Calculated properties

| Formula | Symmetry | Theory | Spontaneous polarisation [μC/cm²] |
|---|---|---|---|
| monoclinic CaSr₂C₃S | P2₁ | BEEF-vdW, at 0 K, by one route | 38.0 |